DFT results

Calculations on neutral V_O (next to 1 Li and 1 Ru) in cubic LiBa4Ru3O12 (Im-3m, No. 229) (40-atom host supercell, chemical potentials taken from the elemental phases) with DFT (r2SCAN) (remark: not the ground state; doubtful: it includes the strain energy of another functional's geometry) yield a formation enthalpy of 2.12 eV. With DFT (r2SCAN), we obtain for Si_Sb (next to 3 Al, 1 In and 2 Sb) in triclinic In2AlSb3 (P1, No. 1) (1-in-18 replacement) an average DOS within approximately ±0.4 eV of the Fermi level of 0.361 states/eV per atom. Calculations on the (100) surface of CdSnO2 (P21/m) (11.9 Å film) with DFT (r2SCAN) yield a valence band maximum below the vacuum level of 4.52 eV. With DFT (PBEsol), we obtain for CsZnAs (C2/m) a bulk modulus B0 of 21 GPa. Calculations on neutral Pd_Pt (site 2 of 4) in tetragonal Pt9Pd2Au (P4/mmm, No. 123) (24-atom host supercell, chemical potentials taken from the elemental phases) with SCAN+rVV10 (remark: doubtful: it includes the strain energy of another functional's geometry) yield a formation enthalpy of -0.05 eV. Calculations on As_Ni in D019 Ni3In (1-in-18 replacement) with HISS (remark: doubtful) yield a total magnetic moment per cell of 11.59 Bohr magnetons. Calculations on rhombohedral Al8PAs3Sb4 (R3m, No. 160) with PET-OMat-S+D3(BJ) (machine-learned potential) yield an elastic stiffness constant C44 of 29.32 GPa, a Poisson's ratio (Hill) of 0.277 and a calculated Vickers hardness (empirical relation) of 4.957 GPa. Calculations on Si_Ge in tetragonal ZrGeO4 (zirconium germanate) (I41/a, No. 88) (doped with 10% silicon) with DFT (r2SCAN) yield a calculated maximum gap around the Fermi energy of 4.550 eV and a calculated E_LUMO − E_HOMO of 4.550 eV. With HSE06+D3(BJ), we obtain for Se_Te (next to 3 Sb) in trigonal BiSb2Te3 (P-3m1, No. 164) (1-in-24 replacement) a calculated E_LUMO − E_HOMO of 0.085 eV. Calculations on the (110) facet of tetragonal Nb2WCrC2 (P4mm, No. 99) (d_slab = 8.9 Å) with HISS (remark: doubtful: it includes the strain energy of another functional's geometry) yield a surface energy per unit area of 2.51 J m⁻². With HISS, we obtain for the (001) facet of monoclinic CuSnSbSe3 (P21/m, No. 11) (d_slab = 8.7 Å) (remark: doubtful: it includes the strain energy of another functional's geometry) a surface energy per unit area of 0.04 J m⁻². Calculations on Ni substituting for Zn (site 1 of 4) in Ir2AgZn9 (P4/mmm) (1 in 36) with DFT (r2SCAN) yield a cell length a of 3.820 Å, a lattice parameter c of 11.42 Å, an average nearest-neighbor distance at the 12-coordinate dopant site of 2.701 Å and a relative change in mean atomic volume of -0.740 %. With hybrid DFT (HSE06), we obtain for the (10-10) facet of hexagonal LaScNiP2 (P63mc, No. 186) (d_slab = 10.4 Å) (remark: doubtful: it includes the strain energy of another functional's geometry) a surface energy per unit area of 1.92 J m⁻². With MACE-MPA-0+D3(BJ) (machine-learned potential), we obtain for N_O (site 3 of 4) in monoclinic SnGe3O8 (P2/m, No. 10) (1-in-32 replacement) a substitutional energy of 4.10 eV. Calculations on the (100) facet of tetragonal Sr2CuCrO3S (P4/nmm, No. 129) (d_slab = 7.7 Å) with r2SCAN+rVV10 yield a magnetic moment per atom of 0.38 Bohr magnetons per atom. With DFT (LDA), we obtain for neutral V_S in tetragonal SnSTe (I41md, No. 109) (24-atom host supercell, chemical potentials taken from the elemental phases) (remark: doubtful: it includes the strain energy of another functional's geometry) a formation enthalpy of 1.01 eV.